DFT results

CuGaTeSe in Cc; r2SCAN+rVV10; electron effective mass: 0.09 m₀
KNaYF5 in C2/c; r2SCAN; electron effective mass: 0.64 m₀
ZnBe2S3 in Fdd2; r2SCAN; electron effective mass: 0.40 m₀
Li3SmBi2S6 in C2/m; r2SCAN; electron effective mass: 0.57 m₀
GaNbF6 in R-3; r2SCAN; electron effective mass: 7.10 m₀
K3AgO2 in Pnnm; r2SCAN; electron effective mass: 0.97 m₀
K2ZnBr4 in P2_1; r2SCAN+rVV10; electron effective mass: 0.40 m₀
La4O4Se2S in Amm2; r2SCAN; electron effective mass: 0.37 m₀
ramsdellite TiO2; r2SCAN; electron effective mass: 2.60 m₀; vs lab value: TiO2 (anatase, I41/amd): electron mass = 1 m_e (single crystal)
Rb2NiPt2Se4 in Fmmm; r2SCAN+rVV10; electron effective mass: 0.99 m₀
Ca2(OH)2IBr in Cm; r2SCAN; electron effective mass: 0.37 m₀
SrLa2P2N6 in P-1; r2SCAN; electron effective mass: 0.64 m₀
Rb3CoRh2S6 in C2/m; r2SCAN; electron effective mass: 0.57 m₀
CsRa2I5 in Immm; r2SCAN+rVV10; electron effective mass: 0.67 m₀
Rb2SiO3 in P2_1/c; r2SCAN; electron effective mass: 0.48 m₀
Li2CaH4 in I41/amd; r2SCAN; electron effective mass: 0.49 m₀
LiTlSnTe2 in C2/m; r2SCAN+rVV10; electron effective mass: 0.25 m₀
SrPbTe2 in P4/mmm; r2SCAN+rVV10; electron effective mass: 0.18 m₀
CaTiSb(PO4)3 in R3c; r2SCAN; electron effective mass: 21.00 m₀
Ag2MnF8 in P-3m1; r2SCAN+U; electron effective mass: 1.10 m₀
KBCF6 in P2_1/c; r2SCAN; electron effective mass: 0.99 m₀
C12H7F4I2NO in P-1; r2SCAN+rVV10; electron effective mass: 3.10 m₀
HfVO4F in C2/m; r2SCAN; electron effective mass: 1.80 m₀
BaZnAs2O7 in P2_1/c; r2SCAN; electron effective mass: 0.46 m₀
YCuW2O8 in P2/c; r2SCAN; electron effective mass: 3.30 m₀
CsNa2SbCl6 in R3; r2SCAN+rVV10; electron effective mass: 2.70 m₀
Ag2Bi2US6 in C2/m; r2SCAN+rVV10; electron effective mass: 2.40 m₀
MgZnGe2O6 in C2/c; r2SCAN; electron effective mass: 0.34 m₀
RbHgSe in Pmm2; r2SCAN+rVV10; electron effective mass: 0.52 m₀
KY(CO3)2 in C2/c; r2SCAN; electron effective mass: 1.30 m₀
RbBaSiO3(OH) in P2_1; r2SCAN; electron effective mass: 0.48 m₀
CaWN3 in C2/m; r2SCAN; electron effective mass: 0.87 m₀